Computed values

Compound, Symmetry, Method, Result
Pb2B2S5, #92, r2SCAN shifted to the HSE06 gap + spin-orbit coupling, refractive index at long wavelengths 2.86; electronic permittivity 8.19; refractive index at 589 nm 3.30; birefringence at long wavelengths 0.092; birefringence at 589 nm 0.171; onset of direct absorption at 1 per μm 2.18 eV
PmSmHo2N4, #10, r2SCAN shifted to the HSE06 gap, refractive index at long wavelengths 3.34; electronic permittivity 11.1; refractive index at 589 nm 2.81; birefringence at long wavelengths 0.033; birefringence at 589 nm 0.019; onset of direct absorption at 1 per μm 0.94 eV
Rb2Tl2ZnF6, #12, r2SCAN shifted to the HSE06 gap, refractive index at long wavelengths 1.63; electronic permittivity 2.67; refractive index at 589 nm 1.66; birefringence at long wavelengths 0.014; birefringence at 589 nm 0.018; Abbe number 32
LiCrP2S7, #5, r2SCAN+rVV10 shifted to the HSE06 gap, refractive index at long wavelengths 2.16; electronic permittivity 4.68; refractive index at 589 nm 2.27; birefringence at long wavelengths 0.193; birefringence at 589 nm 0.245; Abbe number 13